At the r2SCAN+D3(BJ) level, an isolated sheet of rhombohedral Mg$_2$SeI$_2$ (R-3m) (2 layers) shows a calculated E$_g$ of 3.20 eV.
At the SOGGA level, the (10-10) facet of trigonal Pt$_2$Co$_3$Rh (P-3m1) (4.6 Å film) shows a total magnetic moment per atom of 1.27 μB/atom.
According to HSE06 hybrid DFT, cubic BiNiIn (F-43m) (remark: doubtful: it includes the strain energy of another functional's geometry) has an E$_f$ of -0.10 eV per atom.
According to BEEF-vdW, monoclinic Al$_2$InB$_2$As$_5$ (Cm) (remark: doubtful: it includes the strain energy of another functional's geometry) has an E$_f$ of -0.04 eV per atom.
At the MS0 level, the (100) surface of KNaLaNbO5 (P4/nmm) (11.5 Å film) shows a calculated E$_g$ of 3.30 eV.
At the r2SCAN meta-GGA level, $\mathrm{Ta_{Zr}}$ (site 2 of 3) in trigonal TiZr$_3$Sb$_2$As$_2$ (P3m1) (1 in 12) shows a lattice parameter a of 3.886 angstrom, a unit cell dimension c of 13.08 angstrom, an average distance from the impurity site to the 6 nearest atoms of 2.761 angstrom and a change in average atomic volume of -0.876 %.
At the r2SCAN meta-GGA level, a (110)-oriented slab of CuSc$_2$Y (about 8 Å thick (on the ordered crystal's own axes)) shows a calculated E$_g$ of 0.00 eV.
At the r2SCAN meta-GGA level, the (001) surface of K2CdSnS4 (I-42m) (13.4 Å film) shows an ionization potential (IP) of 6.11 eV.